{"formula": "H-terminated Ge(100)-(2×1) (one H per dimer atom)", "case": "etch step (*Ge)Ge(OH)3 + H2O(g) → *GeH + Ge(OH)4(g) (H2O breaking the last Ge-Ge back bond; once the site has reacted with 2 H2O), 1.28 nm² supercell", "xc": "r2SCAN+rVV10", "zero-point correction to the activation barrier (from the adsorbed state) [eV]": -0.01, "zero-point correction to the transition-state energy (relative to the separated reactants) [eV]": 0.09, "zero-point correction to the adsorption energy before reaction [eV]": 0.09}
{"formula": "noncrystalline SiO2 with a mixed termination of Me3SiO (2.1 per nm²) and OH (2.1 per nm²)", "case": "etch step (*O)3Si(OH) + HCl(g) → (*O)3SiCl + H2O(g) (HCl replacing OH), Si center with Si-O distances of 1.60, 1.61, 1.62 and 1.65 Å before reaction, 1.62 Å bond cleaved, 1.45 nm² simulation cell", "xc": "r2SCAN+rVV10", "remark": "one patch of a glass that a learned potential made; one site of one small amorphous model", "zero-point correction to the activation barrier (from the adsorbed state) [eV]": 0.09, "zero-point correction to the transition-state energy (relative to the separated reactants) [eV]": 0.14, "zero-point correction to the adsorption energy before reaction [eV]": 0.05, "zero-point correction to the reaction energy (from the separated reactants to the separated products) [eV]": 0.04}
{"formula": "Si(111) with a full layer of H, one on each top Si atom", "case": "etch step Cl2(g) → Cl (on a further Si) + Cl (on its neighbour Si), with the surface's Si-Si and Si-Si parted, and Si-H formed (the first reaction of Cl2 near the Si-Si back bond of (*Si)3SiH), surface unit cell of 1.15 nm²", "xc": "r2SCAN+rVV10", "zero-point correction to the activation barrier (from the adsorbed state) [eV]": -0.01, "zero-point correction to the transition-state energy (relative to the separated reactants) [eV]": 0.01, "zero-point correction to the adsorption energy before reaction [eV]": 0.02, "zero-point correction to the reaction energy (from the separated reactants to the product) [eV]": 0.03}
{"formula": "β-Si3N4(10-10) with NH2 and NH coverages of 4.5 and 4.5 nm⁻²", "case": "etch step (*N)2SiF2 + HF(g) → (*N)SiF3 + *NH (HF breaking the Si-N back bond, with a neighbouring group of the surface as the proton's relay; once the site has reacted with 1 HF), 1.32 nm² supercell", "xc": "r2SCAN+rVV10", "zero-point correction to the activation barrier (from the adsorbed state) [eV]": -0.05, "zero-point correction to the transition-state energy (relative to the separated reactants) [eV]": 0.01, "zero-point correction to the adsorption energy before reaction [eV]": 0.06, "zero-point correction to the reaction energy (from the separated reactants to the product) [eV]": 0.13}